Calculated properties

Compound, Symmetry, Case, Functional, Remark, Result
Hf0.5Zr0.5O2/SiO2 on Si(001), -, Si atom (bonded to 1 H at 1.72 Å and 4 Si at 2.33 to 2.52 Å; bonded to the added H; 7.4 Å into the Si from the Si/SiO2 interface at the channel's upper face) at interstitial H (charge -1; 7.4 Å into the Si from the Si/SiO2 interface at the channel's lower face) in a stack, HSE06 ΔSCF, atoms' shifts narrowly missed their lab check; one small model of the interface; the frozen core made Si's shifts 12% too large in test molecules, Si 2p binding energy minus its mean over interior atoms of the silicon without the defect -0.44 eV
SiO2/Si0.5Ge0.5(001) stack with the Si0.5Ge0.5 coherently strained to silicon, -, Si atom (bonded to 3 O at 1.63 to 1.66 Å and 1 Si at 2.56 Å; 1.4 Å from the defect's centre; 3.2 Å into the amorphous SiO2 from the interface) at an O vacancy (charge 0; 2.2 Å into the amorphous SiO2 from the interface) in a stack, PBEsol ΔSCF on HSE06 geometries, atoms' shifts narrowly missed their lab check; one small model of the interface; the alloy is an ordered stand-in; the frozen core made Si's shifts 12% too large in test molecules; includes this model's interface dipole, "Si 2p binding energy shift referenced to the average in the interior of defect-free Si0.5Ge0.5 3.37 eV; Si 2p ΔBE (initial-state part, ref. mean BE inside Si0.5Ge0.5 without the defect) 1.80 eV; Si 2p core-level shift due to final-state screening, measured from the interior average of the Si0.5Ge0.5 with the defect absent 1.57 eV"
monoclinic HfO2, P21/c, "In on Hf's site next to Si on Hf's site, charge -1, atom: Si with 4 O at 1.63 to 1.71 Å, part of the defect", HSE06 ΔSCF on r2SCAN geometries, such values missed their lab check; the frozen core may make Si's shifts 10 to 20% too large, Si 2p BE shift referenced to the silicon-on-hafnium defect with charge 0 -0.33 eV
4H-SiC, -, "sulfur on the carbon site paired with boron on the carbon site, 4H polytype, charge -1, on the C site with 4 Si at 1.88 to 1.90 Å and the C site with 4 Si at 1.89 Å, atom: Si with 2 C at 1.85 to 1.86 Å, 1 B at 1.87 Å and 1 S at 2.18 Å, 1.9 Å from the defect", HSE06 ΔSCF on r2SCAN geometries, such values missed their lab check; the frozen core may make Si's shifts 10 to 20% too large, Si 2p binding energy shift with respect to the corresponding site in the pristine bulk -0.56 eV; Si 2p BE shift referenced to the mean over Si sites in the pristine host -0.54 eV
SiO2 on Si(001) (model 4), -, Si atom (bonded to 4 O at 1.53 to 1.69 Å; 1.5 Å from the defect's centre; 8.0 Å into the amorphous SiO2 from the other interface) at an O dangling bond (backed by one Si) (charge -1; 7.5 Å into the amorphous SiO2 from the interface) in a stack, PBEsol ΔSCF on HSE06 geometries, atoms' shifts narrowly missed their lab check; one small model of the interface; the frozen core made Si's shifts 12% too large in test molecules; includes this model's interface dipole, "Si 2p binding energy minus its mean over interior atoms of the silicon without the defect 0.78 eV; initial-state contribution to the Si 2p core-level shift relative to the mean line position inside the defect-free Si -1.62 eV; core-hole relaxation contribution to the Si 2p photoelectron binding-energy shift, with zero at the mean line inside the defect-free silicon 2.40 eV"
SiO2/Si3N4 stack, -, Si atom (bonded to 4 N at 1.71 to 1.84 Å; 3.1 Å from the defect's centre; 6.9 Å into the amorphous Si3N4 from the other interface) at an N vacancy (charge -2; spin moment 1 μB; 4.6 Å into the amorphous Si3N4 from the interface) in a stack, PBEsol ΔSCF on HSE06 geometries, atoms' shifts narrowly missed their lab check; one small model of the interface; the mean of any spin-split line; atoms move off their sites; the frozen core made Si's shifts 12% too large in test molecules, ΔBE(Si 2p) vs. the interior mean of defect-free amorphous Si3N4 -0.73 eV
Si4O5N2/Si(001) stack, -, Si atom (bonded to 3 O at 1.59 to 1.62 Å and 1 N at 1.70 Å; bonded to the added O; 1.1 Å into the amorphous Si4O5N2 from the interface) at interstitial O (charge 0; 0.5 Å into the Si from the interface) in a stack, HSE06 ΔSCF, atoms' shifts narrowly missed their lab check; one small model of the interface; the frozen core made Si's shifts 12% too large in test molecules; includes this model's interface dipole, Si 2p binding energy minus its mean over interior atoms of the silicon without the defect 2.73 eV
4H-SiC(11-20)/SiO2 interface structure, -, Si atom (bonded to 3 C at 1.89 to 1.95 Å and 1 Si at 2.46 Å; 1.8 Å from the defect's centre; 6.7 Å into the 4H-SiC from the interface) at a C vacancy (charge -2; 6.9 Å into the 4H-SiC from the interface) in a stack, HSE06 ΔSCF, atoms' shifts narrowly missed their lab check; one small model of the interface; the frozen core made Si's shifts 12% too large in test molecules, ΔBE(Si 2p) vs. the interior average of defect-free 4H-SiC -1.80 eV
(100)-oriented orthorhombic Hf0.5Zr0.5O2 on amorphous SiO2, -, Si atom (bonded to 4 O at 1.58 to 1.64 Å; 3.9 Å from the defect's centre; 0.5 Å into the amorphous SiO2 from the interface) at interstitial H (charge +1; 1.0 Å into the amorphous SiO2 from the interface) in a stack, r2SCAN ΔSCF on HSE06 geometries, atoms' shifts narrowly missed their lab check; one small model of the interface; the alloy is an ordered stand-in; the frozen core made Si's shifts 12% too large in test molecules, ΔBE(Si 2p) vs. the interior mean of defect-free amorphous SiO2 -0.57 eV
Si-I, -, "sodium interstitial paired with a substitutional platinum impurity, charge +1, atom: Si with 3 Si at 2.30 to 2.51 Å, 1 Pt at 2.39 Å and 1 Na at 2.58 Å, 2.4 Å from the defect", PBEsol ΔSCF on r2SCAN geometries, "such values missed their lab check; the ground state's spin is unsure; one k-point can split like atoms by about 0.3 eV; the frozen core may make Si's shifts 10 to 20% too large; less sure, as charge may have moved towards the hole", Si 2p core-level shift relative to the perfect crystal 0.37 eV
all-amorphous HfO2-on-SiO2 stack, -, Si atom (bonded to 1 H at 1.45 Å and 3 O at 1.63 to 1.64 Å; bonded to the added H; 0.2 Å into the amorphous SiO2 from the interface) at interstitial H (charge -1; 0.4 Å into the amorphous SiO2 from the interface) in a stack, r2SCAN ΔSCF on HSE06 geometries, atoms' shifts narrowly missed their lab check; one small model of the interface; includes a wider rearrangement of the stack; the frozen core made Si's shifts 12% too large in test molecules, ΔBE(Si 2p) vs. the interior mean of defect-free amorphous SiO2 -1.20 eV
HfO2/Si(001) stack, -, Si atom (bonded to 3 Si at 2.33 to 2.47 Å; 3.8 Å from the defect's centre; 4.3 Å into the Si from the interface) at a Si vacancy (charge 0; 4.6 Å into the Si from the interface) in a stack, HSE06 ΔSCF, atoms' shifts narrowly missed their lab check; one small model of the interface; atoms move off their sites; the defect has rebonded away from its first site; the frozen core made Si's shifts 12% too large in test molecules, Si 2p binding energy minus its mean over interior atoms of the silicon without the defect 0.41 eV
SiO2/GaN (polar faces), -, Si atom (bonded to 3 O at 1.63 to 1.64 Å and 1 Si at 2.37 Å; 1.4 Å from the defect's centre; 2.6 Å into the amorphous SiO2 from the interface at the Ga face (0001) of GaN) at an O vacancy (charge 0; 2.5 Å into the amorphous SiO2 from the interface at the Ga face (0001) of GaN) in a stack, r2SCAN ΔSCF on HSE06 geometries, atoms' shifts narrowly missed their lab check; one small model of the interface; the frozen core made Si's shifts 12% too large in test molecules, defect-induced shift in the Si 2p binding energy of the same atom -0.62 eV
amorphous HfO2 and amorphous SiO2 between TiN(001) electrodes with 1.7 more O per nm², -, Si atom (bonded to 3 O at 1.66 to 1.69 Å and 1 Ti at 2.87 Å; 1.1 Å from the defect's centre; 3.0 Å into the amorphous SiO2 from the electrode's outer plane) at an O vacancy (2.0 Å into the amorphous SiO2 from the electrode's outer plane) in a stack, PBEsol ΔSCF on r2SCAN geometries, "atoms' shifts narrowly missed their lab check; one small model of the interface; the stack has a lower, rebuilt form; the frozen core made Si's shifts 12% too large in test molecules", "defect-induced shift in the Si 2p binding energy of the same atom -1.54 eV; Si 2p ΔBE, initial-state part (with defect minus without, same atom) -0.72 eV; contribution of final-state screening to the silicon 2p XPS shift compared with the same atom without the defect -0.82 eV"
SiO2/Si0.75Ge0.25(110) stack with the Si0.75Ge0.25 coherently strained to silicon, -, "Si atom (bonded to 1 F at 1.62 Å and 3 Si at 2.34 to 2.37 Å; bonded to the added F; 1.0 Å into the Si0.75Ge0.25 from the interface) at a Si dangling bond (backed by three Si, a centre of the Pb family) with added F (charge 0; 0.3 Å into the Si0.75Ge0.25 from the interface) in a stack", PBEsol ΔSCF on HSE06 geometries, atoms' shifts narrowly missed their lab check; one small model of the interface; the frozen core made Si's shifts 12% too large in test molecules, "Si 2p binding energy shift referenced to the average in the interior of defect-free Si0.75Ge0.25 0.85 eV; Si 2p ΔBE (initial-state part, ref. mean BE inside Si0.75Ge0.25 without the defect) 0.43 eV; Si 2p core-level shift due to final-state screening, measured from the interior average of the Si0.75Ge0.25 with the defect absent 0.42 eV"
h-BN, P63/mmc, "Si on B's site next to a vacancy of N, at the measured lattice, charge -2, atom: Si with 2 N at 1.93 to 1.96 Å and 3 B at 1.94 to 2.29 Å, part of the defect", r2SCAN ΔSCF, such values missed their lab check; the frozen core may make Si's shifts 10 to 20% too large, Si 2p BE shift referenced to the silicon-on-boron defect with charge +1 -6.37 eV; initial-state contribution to the Si 2p core-level shift relative to substitutional Si on the B site in charge state +1 -5.73 eV; core-hole screening contribution to the Si 2p binding-energy shift with respect to substitutional Si_B with charge +1 -0.64 eV